DFT results

PBE run on C₆Si₅Sn [P3m1, #156], uniaxial strain ∥ [0001]: -1.5% finished: calculated Eg = 0.72 eV
GW (G0W0@PBEsol) run on BaClF [F4̄3m, #216] finished: calculated Eg = 8.54 eV
HSE06 run on indium monosulfide [P6₃/mmc, #194] finished: calculated Eg = 1.50 eV; vs measured: InS (β, orthorhombic, Pnnm): band gap = 2.07 eV (indirect)
PBE run on Hg2Zn4Se3Te3 [P3m1] finished: calculated Eg = 0.00 eV